{"compound": "Cd2GeP4", "space_group": "#62", "system": "evaluated at temperature T = 300 K", "method": "r2SCAN", "cubic forces at classical thermal displacements percent of harmonic": 17, "four phonon percent of heat carrying phonons scattering": 9, "tunnelling percent of conductivity": 3}
{"compound": "Sc2SeS2", "space_group": "#71", "system": "evaluated at temperature T = 300 K", "method": "r2SCAN", "cubic forces at classical thermal displacements percent of harmonic": 18, "four phonon percent of heat carrying phonons scattering": 12, "tunnelling percent of conductivity": 1}
{"compound": "Lu2Co(SO4)2(TeO3)2", "space_group": "P-1", "system": "at 300 K", "method": "r²SCAN+U", "cubic forces at classical thermal displacements percent of harmonic": 14, "four phonon percent of heat carrying phonons scattering": 14, "tunnelling percent of conductivity": 11}
{"compound": "Ca2ZnO3", "space_group": "#36", "system": "evaluated at temperature T = 600 K", "method": "r2SCAN", "cubic forces at classical thermal displacements percent of harmonic": 29, "four phonon percent of heat carrying phonons scattering": 10, "tunnelling percent of conductivity": 10}
{"compound": "SrCaY4S8", "space_group": "#160", "system": "evaluated at temperature T = 600 K", "method": "r²SCAN+rVV10", "cubic forces at classical thermal displacements percent of harmonic": 28, "four phonon percent of heat carrying phonons scattering": 12, "tunnelling percent of conductivity": 13}
{"compound": "LiInMo2O8", "space_group": "C2/c", "system": "at 600 K", "method": "r2SCAN", "cubic forces at classical thermal displacements percent of harmonic": 20, "four phonon percent of heat carrying phonons scattering": 11, "tunnelling percent of conductivity": 31}
{"compound": "α-PtO2", "space_group": "#164", "system": "evaluated at temperature T = 600 K", "method": "r²SCAN+rVV10", "cubic forces at classical thermal displacements percent of harmonic": 15, "four phonon percent of heat carrying phonons scattering": 10, "tunnelling percent of conductivity": 0.00}
{"compound": "UTiNb2O10", "space_group": "#70", "system": "evaluated at temperature T = 300 K", "method": "r2SCAN", "cubic forces at classical thermal displacements percent of harmonic": 15, "four phonon percent of heat carrying phonons scattering": 11, "tunnelling percent of conductivity": 33}
{"compound": "BZT (Ba3ZnTa2O9)", "system": "evaluated at temperature T = 300 K", "method": "r2SCAN", "cubic forces at classical thermal displacements percent of harmonic": 14, "four phonon percent of heat carrying phonons scattering": 8, "tunnelling percent of conductivity": 10}
{"compound": "EuMg2Sb2", "space_group": "#164", "system": "evaluated at temperature T = 600 K", "method": "r²SCAN+rVV10", "cubic forces at classical thermal displacements percent of harmonic": 29, "four phonon percent of heat carrying phonons scattering": 21, "tunnelling percent of conductivity": 3}
{"compound": "Cu2MoSe4", "space_group": "#111", "system": "evaluated at temperature T = 600 K", "method": "r²SCAN+rVV10", "cubic forces at classical thermal displacements percent of harmonic": 25, "four phonon percent of heat carrying phonons scattering": 19, "tunnelling percent of conductivity": 5}
{"compound": "CuWO4", "space_group": "#2", "system": "evaluated at temperature T = 600 K", "method": "r2SCAN", "cubic forces at classical thermal displacements percent of harmonic": 20, "four phonon percent of heat carrying phonons scattering": 15, "tunnelling percent of conductivity": 15}